Computed values

Crystal  System  Functional  Remark  Fermi level, counted upwards from the conduction band minimum, at which the ion takes two electrons and parts into a neutral O vacancy and a distant ion (charge +1) [eV]
Cl on O's site in amorphous InGaZnO4  at an O site originally bonded to Zn at 1.96 Å, In at 2.03 Å, In at 2.08 Å  DD-PBE0  a learned potential made the glass; not checked against measurements; one site in one model  -0.23